HSE06 run on hexagonal Y3InO (P6_3/mmc), yttrium-site lanthanum, with 8.33% lanthanum finished: density of states within about 0.4 eV of the Fermi level = 0.718 states/eV per atom